Relaxed structures from a DFT study of these cases:
- a layer of atomic O on the Si/Ti-terminated C54-TiSi2(131) surface; axes a < b < c, 5.4 O atoms/nm²
- subsurface interstitial O under the Si/Ti-terminated C54-TiSi2(131) surface; axes a < b < c
- inward diffusion of O at the Si/Ti-terminated C54-TiSi2(131) surface; axes a < b < c
- outward diffusion of O at the Si/Ti-terminated C54-TiSi2(131) surface; axes a < b < c
- the transition state for diffusion of O into the Si/Ti-terminated C54-TiSi2(131) surface; axes a < b < c

They can include metastable forms, forms that only their symmetry keeps from distorting, and reference structures, such as a clean host or a free molecule. Many lattices were held, and may come from another functional. Learned potentials proposed many of the starting structures, and made any amorphous part.

A slab (4 O, 40 Si and 20 Ti atoms), relaxed in rev-vdW-DF2 with the first 18 atoms held:
64
Lattice="8.3057 0 0 -4.139 8.8658 0 0 0 23.3" pbc="T T F"
Si -1.577 3.965 5.5
Si 1.216 3.954 5.54
Ti 3.972 3.96 5.52
Ti -2.25 8.393 5.52
Si 0.507 8.398 5.5
Si 3.299 8.387 5.54
Si 0.493 1.588 6.075
Si 3.285 1.577 6.115
Ti 6.042 1.582 6.095
Ti -0.18 6.015 6.095
Si 2.576 6.021 6.075
Si 5.368 6.01 6.115
Ti -0.194 3.316 7.821
Si 2.562 3.321 7.801
Si 5.355 3.31 7.841
Si -0.868 7.743 7.841
Ti 1.889 7.749 7.821
Si 4.646 7.754 7.801
Si 4.608 0.96 8.326
Si -1.616 5.391 8.32
Ti 1.865 0.943 8.37
Si 7.429 0.926 8.385
Si 1.202 5.365 8.378
Ti 3.95 5.376 8.363
Si 1.192 2.663 10.141
Ti 3.954 2.665 10.12
Si 6.712 2.663 10.085
Ti -2.275 7.109 10.105
Si 0.483 7.104 10.074
Si 3.281 7.099 10.139
Si 2.555 4.742 10.645
Si 0.463 0.312 10.681
Si 3.249 0.294 10.686
Ti 6.009 0.289 10.688
Ti -0.213 4.733 10.681
Si 5.34 4.731 10.671
Si 2.566 2.036 12.386
Si 5.322 2.018 12.395
Si -0.891 6.475 12.406
Ti 1.883 6.477 12.387
Si 4.627 6.482 12.361
Ti -0.206 2.029 12.465
Si -1.623 4.098 12.884
Si 1.194 4.094 12.939
Si 0.473 8.517 12.932
Ti -2.288 8.549 13.041
Ti 3.948 4.1 13.055
Si 3.313 8.491 13.11
Si 0.466 5.918 14.545
Si 6.653 1.456 14.642
Ti 3.91 1.297 14.734
Ti -2.307 5.772 14.663
Si 3.195 5.871 14.705
Si 1.123 1.425 14.788
Ti -0.346 3.617 15.231
Si -1.048 7.778 15.226
Si 5.143 3.423 15.276
Si 2.442 3.508 15.278
Ti 1.713 7.962 15.273
Si 4.551 7.776 15.371
O -0.3 1.699 15.896
O -2.007 4.33 16.126
O 0.025 8.68 16.192
O 3.822 2.952 16.286

A slab (4 O, 40 Si and 20 Ti atoms), relaxed in rev-vdW-DF2 with the first 18 atoms held:
64
Lattice="8.3057 0 0 -4.139 8.8658 0 0 0 23.3" pbc="T T F"
Si -1.577 3.965 5.5
Si 1.216 3.954 5.54
Ti 3.972 3.96 5.52
Ti -2.25 8.393 5.52
Si 0.507 8.398 5.5
Si 3.299 8.387 5.54
Si 0.493 1.588 6.075
Si 3.285 1.577 6.115
Ti 6.042 1.582 6.095
Ti -0.18 6.015 6.095
Si 2.576 6.021 6.075
Si 5.368 6.01 6.115
Ti -0.194 3.316 7.821
Si 2.562 3.321 7.801
Si 5.355 3.31 7.841
Si -0.868 7.743 7.841
Ti 1.889 7.749 7.821
Si 4.646 7.754 7.801
Si 4.609 0.955 8.316
Si -1.611 5.389 8.337
Ti 1.865 0.942 8.358
Si 7.422 0.932 8.379
Si 1.202 5.363 8.38
Ti 3.948 5.376 8.375
Si 1.187 2.674 10.12
Ti 3.946 2.672 10.095
Si 6.702 2.671 10.086
Ti -2.273 7.095 10.125
Si 0.498 7.091 10.086
Si 3.278 7.096 10.156
Si 0.466 0.302 10.653
Si 3.27 0.283 10.662
Ti 6.006 0.303 10.679
Ti -0.229 4.732 10.697
Si 2.553 4.747 10.666
Si 5.334 4.721 10.697
Si 2.512 2.04 12.241
Ti -0.182 2.039 12.416
Si 5.335 2.047 12.429
Ti 1.878 6.462 12.424
Si 4.639 6.476 12.41
Si -0.901 6.461 12.45
Si 0.456 8.527 12.895
Si -1.624 4.083 12.982
Si 1.141 4.101 12.955
Si 3.298 8.521 13.048
Ti -2.299 8.571 13.004
Ti 3.917 4.09 13.161
Si 6.634 1.505 14.522
Si 0.423 5.92 14.571
Ti 4.01 1.405 14.696
O 2.913 3.029 14.717
Si 3.217 6.03 14.728
Si 0.935 1.3 14.841
Ti -2.286 5.74 14.755
Si -1.076 7.858 15.188
Ti 1.73 8.054 15.227
Ti -0.287 3.562 15.362
Si 4.618 7.847 15.422
Si 4.98 3.446 15.96
Si 2.327 4.089 15.95
O 0.038 8.79 16.102
O -1.899 4.301 16.275
O 3.691 3.924 16.968

A slab (4 O, 40 Si and 20 Ti atoms), relaxed in rev-vdW-DF2 with the first 18 atoms held:
64
Lattice="8.3057 0 0 -4.139 8.8658 0 0 0 23.3" pbc="T T F"
Si -1.577 3.965 5.5
Si 1.216 3.954 5.54
Ti 3.972 3.96 5.52
Ti -2.25 8.393 5.52
Si 0.507 8.398 5.5
Si 3.299 8.387 5.54
Si 0.493 1.588 6.075
Si 3.285 1.577 6.115
Ti 6.042 1.582 6.095
Ti -0.18 6.015 6.095
Si 2.576 6.021 6.075
Si 5.368 6.01 6.115
Ti -0.194 3.316 7.821
Si 2.562 3.321 7.801
Si 5.355 3.31 7.841
Si -0.868 7.743 7.841
Ti 1.889 7.749 7.821
Si 4.646 7.754 7.801
Si 4.607 0.958 8.32
Si -1.61 5.39 8.32
Ti 1.863 0.943 8.369
Si 7.422 0.932 8.38
Si 1.2 5.363 8.377
Ti 3.948 5.372 8.365
Ti 3.955 2.668 10.12
Si 6.717 2.669 10.084
Ti -2.269 7.111 10.104
Si 0.479 7.096 10.073
Si 3.262 7.089 10.129
Si 1.199 2.654 10.157
Si 0.459 0.307 10.658
Si 3.246 0.305 10.691
Ti 6.007 0.294 10.684
Ti -0.201 4.718 10.714
Si 2.542 4.718 10.674
Si 5.342 4.732 10.673
Si 4.633 6.495 12.328
Ti -0.195 2.027 12.438
Si 5.323 2.033 12.423
Si 2.567 2.058 12.44
Ti 1.849 6.433 12.399
Si -0.907 6.461 12.424
Si -1.626 4.079 12.919
Si 0.462 8.492 12.896
Ti 3.953 4.147 12.973
Si 3.288 8.481 13.039
Ti -2.306 8.557 12.983
Si 1.242 4.038 13.172
Si 6.549 1.441 14.505
Si 3.257 6.023 14.567
Ti 3.971 1.275 14.722
Ti -2.376 5.741 14.67
Si 0.445 5.798 14.699
Si 0.883 1.265 14.822
Si -1.064 7.734 15.123
Ti 1.719 7.935 15.222
Ti -0.611 3.553 15.372
Si 4.618 7.845 15.423
Si 4.446 3.694 15.536
O 2.254 1.806 15.816
O 5.957 4.274 16.089
O 0.015 8.631 16.096
Si 1.757 3.386 16.252
O 3.23 4.007 16.723

A slab (4 O, 40 Si and 20 Ti atoms), relaxed in rev-vdW-DF2 with the first 18 atoms held:
64
Lattice="8.3057 0 0 -4.139 8.8658 0 0 0 23.3" pbc="T T F"
Si -1.577 3.965 5.5
Si 1.216 3.954 5.54
Ti 3.972 3.96 5.52
Ti -2.25 8.393 5.52
Si 0.507 8.398 5.5
Si 3.299 8.387 5.54
Si 0.493 1.588 6.075
Si 3.285 1.577 6.115
Ti 6.042 1.582 6.095
Ti -0.18 6.015 6.095
Si 2.576 6.021 6.075
Si 5.368 6.01 6.115
Ti -0.194 3.316 7.821
Si 2.562 3.321 7.801
Si 5.355 3.31 7.841
Si -0.868 7.743 7.841
Ti 1.889 7.749 7.821
Si 4.646 7.754 7.801
Si 4.605 0.966 8.317
Si -1.615 5.387 8.321
Ti 1.862 0.945 8.355
Si 7.422 0.933 8.375
Si 1.21 5.357 8.373
Ti 3.951 5.371 8.361
Si 1.192 2.697 10.106
Si 6.698 2.672 10.098
Ti -2.272 7.092 10.103
Si 0.509 7.067 10.088
Si 3.292 7.079 10.147
Ti 3.949 2.661 10.165
Si 3.273 0.236 10.639
Ti 6.028 0.262 10.65
Si 0.457 0.305 10.657
Ti -0.214 4.725 10.687
Si 5.362 4.746 10.693
Si 2.535 4.764 10.654
Si 2.316 1.929 12.176
Si -0.89 6.461 12.409
Ti 1.918 6.472 12.448
Si 4.652 6.547 12.368
Si 5.582 1.82 12.493
Ti -0.19 2.068 12.462
O 3.951 2.487 12.485
Si -1.615 4.129 12.938
Si 0.47 8.457 12.91
Ti -2.27 8.548 13.007
Si 1.199 4.111 13.051
Si 3.333 8.519 13.109
Ti 3.969 4.332 13.22
Ti 3.963 1.369 14.634
Si 0.424 5.943 14.594
Si 1.205 1.483 14.743
Si 6.628 1.545 14.666
Ti -2.309 5.836 14.701
Si 3.171 6.024 14.86
Ti -0.291 3.603 15.324
Si -1.136 7.872 15.263
Ti 1.705 8.056 15.276
Si 5.114 3.494 15.381
Si 2.439 3.597 15.38
Si -3.724 8.015 15.366
O -0.019 8.813 16.12
O -1.982 4.346 16.187
O 3.802 3.006 16.381

A slab (4 O, 40 Si and 20 Ti atoms), relaxed in rev-vdW-DF2 with the first 18 atoms held:
64
Lattice="8.3057 0 0 -4.139 8.8658 0 0 0 23.3" pbc="T T F"
Si -1.577 3.965 5.5
Si 1.216 3.954 5.54
Ti 3.972 3.96 5.52
Ti -2.25 8.393 5.52
Si 0.507 8.398 5.5
Si 3.299 8.387 5.54
Si 0.493 1.588 6.075
Si 3.285 1.577 6.115
Ti 6.042 1.582 6.095
Ti -0.18 6.015 6.095
Si 2.576 6.021 6.075
Si 5.368 6.01 6.115
Ti -0.194 3.316 7.821
Si 2.562 3.321 7.801
Si 5.355 3.31 7.841
Si -0.868 7.743 7.841
Ti 1.889 7.749 7.821
Si 4.646 7.754 7.801
Si 4.608 0.961 8.326
Si -1.615 5.392 8.315
Ti 1.865 0.939 8.38
Si 7.427 0.924 8.373
Si 1.203 5.364 8.368
Ti 3.949 5.372 8.368
Si 1.138 2.691 10.071
Si 6.707 2.66 10.062
Ti -2.264 7.105 10.107
Si 0.495 7.09 10.074
Si 3.271 7.082 10.141
Ti 3.955 2.665 10.15
Si 0.46 0.293 10.664
Si 3.287 0.273 10.742
Ti 6.015 0.272 10.678
Ti -0.23 4.737 10.665
Si 2.528 4.732 10.661
Si 5.341 4.74 10.665
Si 2.374 2.062 12.205
Si 5.51 2.042 12.356
Si -0.883 6.479 12.407
Ti 1.886 6.459 12.424
Si 4.636 6.484 12.362
Ti -0.162 2.007 12.478
Si -1.543 4.105 12.93
Si 1.134 4.12 13.039
Ti 3.973 4.095 13.002
Ti -2.312 8.511 13.02
Si 0.482 8.521 12.959
Si 3.306 8.479 13.076
O 3.212 2.334 13.693
Si 6.616 1.442 14.6
Si 0.369 5.905 14.563
Ti -2.302 5.791 14.655
Si 3.27 5.884 14.696
Si 0.985 1.257 14.944
Ti 4.091 1.221 14.982
Ti -0.256 3.516 15.325
Si 5.213 3.484 15.317
Si -1.197 7.82 15.349
Ti 1.766 7.902 15.257
Si 4.535 7.814 15.427
Si 2.28 3.907 15.628
O 3.759 3.041 16.175
O -1.92 4.297 16.197
O 0.07 8.556 16.254
